According to rev-vdW-DF2, atomic H adsorbed on Ir(111) precovered with 5.8 I per nm² (1.03 nm² cell) has a q<sub>Bader</sub>(ads) of -0.09 e, an adsorption-induced work function shift Δφ of 0.01 eV and a top harmonic vibrational frequency of the adsorbed species of 2095 1/cm. At the r2SCAN+rVV10 level, SnCl<sub>2</sub> adsorbed on the α-cristobalite SiO<sub>2</sub> (101) surface (4.9 single silanols nm⁻²) (not dissociated, surface concentration 0.61E14 cm-2) shows a total Bader charge summed over the adsorbate atoms, net of nuclear charge of 0.00 e and an adsorption-induced vacuum level shift of -0.01 eV. At the r2SCAN+rVV10 level, HCHO precursor or reactant on a fluorinated monoclinic HfO<sub>2</sub>(-111) surface with 18.3 fluorine atoms per nm² (not dissociated, surface concentration 0.76E14 cm-2) (remark: the surface is metastable, as it has a lower form; a bond of the surface opens) shows a total Bader charge summed over the adsorbate atoms, net of nuclear charge of 0.08 e and an adsorption-induced vacuum level shift of -0.60 eV. According to rev-vdW-DF2, CH<sub>3</sub>O adsorbed on the Ru(10-15) surface has a q<sub>Bader</sub>(ads) of -0.47 e, an adsorption-induced work function change at a coverage of one adsorbate per 1.35 nm² of -0.18 eV and a top harmonic vibrational frequency of the adsorbed species of 3000 1/cm. At the r2SCAN+rVV10 level, O<sub>3</sub> on a TiN(111) slab whose next N layer is fully exchanged for O (not dissociated, surface concentration 1.08E14 cm-2) (remark: an idealized termination; at best metastable, as a reacted form is lower in r2SCAN+rVV10; a bond of the surface opens) shows a total Bader charge summed over the adsorbate atoms, net of nuclear charge of -0.99 e and a ΔWF on adsorption of 0.32 eV. According to rev-vdW-DF2, MoCl<sub>2</sub> adsorbed on the Mo(321) surface (remark: some starts fell apart, so it may be short-lived) has a q<sub>Bader</sub>(ads) of -0.86 e, an adsorption-induced work function change at a coverage of one adsorbate per 1.11 nm² of 0.15 eV and a top harmonic vibrational frequency of the adsorbed species of 270 1/cm. At the rev-vdW-DF2 level, RhCl* on CN-precovered Rh(111), 2.0 CN nm⁻² (1.01 nm² surface supercell) shows a q<sub>Bader</sub>(ads) of 0.23 e, an adsorption-induced work function shift Δφ of -0.02 eV and a top harmonic vibrational frequency of the adsorbed species of 221 1/cm. According to r2SCAN+rVV10, CO<sub>2</sub>/hydroxylated α-Al<sub>2</sub>O<sub>3</sub>(0001), bridging OH density 15.3 nm⁻² (not dissociated, surface concentration 0.73E14 cm-2) has a total Bader charge summed over the adsorbate atoms, net of nuclear charge of -0.03 e and an adsorption-induced vacuum level shift of 0.06 eV. At the rev-vdW-DF2 level, CH<sub>2</sub>C(CH)N* on the Si-terminated hexagonal MoSi<sub>2</sub>(10-11) surface shows a q<sub>Bader</sub>(ads) of -2.46 e, an adsorption-induced work function change at a coverage of one adsorbate per 1.07 nm² of -0.33 eV and a top harmonic vibrational frequency of the adsorbed species of 3044 1/cm. At the r2SCAN+rVV10 level, adsorbed HfCl<sub>4</sub> on clean NiAl(110) (not dissociated, surface concentration 1.08E14 cm-2) shows a total Bader charge summed over the adsorbate atoms, net of nuclear charge of -0.81 e and a ΔWF on adsorption of 0.04 eV. At the r2SCAN+rVV10 level, atomic O adsorbed on a free monolayer of MoS2, with one top S in 16 missing (coverage 0.72 per nm²) shows a total Bader charge summed over the adsorbate atoms, net of nuclear charge of -1.05 e, an adsorption-induced vacuum level shift of 0.06 eV and an absolute net spin population of the adsorbate from Hirshfeld analysis of 0.00 μB. At the r2SCAN+rVV10 level, Hf(NMe2)4 adsorbed on hydroxylated rutile SnO2(110), with 4.7 terminal OH and 4.7 bridging OH per nm² (not dissociated, surface concentration 0.78E14 cm-2) (remark: the gap nearly closes, so it's sensitive to the cell and method; at best metastable, as a reacted form is lower in r2SCAN+rVV10) shows a total Bader charge summed over the adsorbate atoms, net of nuclear charge of 0.65 e, an adsorption-induced vacuum level shift of -1.76 eV and an absolute net spin population of the adsorbate from Hirshfeld analysis of 0.73 μB. According to rev-vdW-DF2, CHCHCHCC adsorbed on Cu(111) has a q<sub>Bader</sub>(ads) of -0.94 e, an adsorption-induced work function change at a coverage of one adsorbate per 0.9 nm² of -0.50 eV and a top harmonic vibrational frequency of the adsorbed species of 3048 1/cm. At the r2SCAN+rVV10 level, tBuNH2 adsorbed on β-Si3N4(0001) with 6.0 NH2 and 6.0 NH per nm² (not dissociated, surface concentration 0.67E14 cm-2) shows a total Bader charge summed over the adsorbate atoms, net of nuclear charge of -0.01 e and an adsorption-induced vacuum level shift of 0.14 eV. According to r2SCAN+rVV10, AlMeCl2 adsorbed on Si(100)-(2×1), with one Cl on each dimer atom (not dissociated, surface concentration 0.85E14 cm-2) (remark: at best metastable, as a reacted form is lower in r2SCAN+rVV10) has a total Bader charge summed over the adsorbate atoms, net of nuclear charge of 0.01 e and an adsorption-induced vacuum level shift of 0.38 eV. According to rev-vdW-DF2, CH<sub>3</sub>N(CH<sub>2</sub>)CH<sub>2</sub> adsorbed on the Al-terminated RuAl(100) surface has a q<sub>Bader</sub>(ads) of -1.60 e, an adsorption-induced work function change at a coverage of one adsorbate per 1.07 nm² of -0.04 eV and a top harmonic vibrational frequency of the adsorbed species of 2997 1/cm.